DFT results

formula; space group; system; functional; calculated band gap [eV]
TiGaAl2Sb2As2; P-4m2; 2 + 2 superlattice; PBE; 0.00
CoI2; -; 2D sheet, two monolayers stacked with a 180° twist, iodine above deeper-lying iodine; rev-vdW-DF2; 0.00
Ti2CuRuNi2Al2; P4mm, no. 99; SL with (m, n) = (2, 2); WC; 0.00
TaS2; -; 2D sheet, bilayer, one layer rotated by 180°, S at the hollow site; optB86b-vdW; 0.00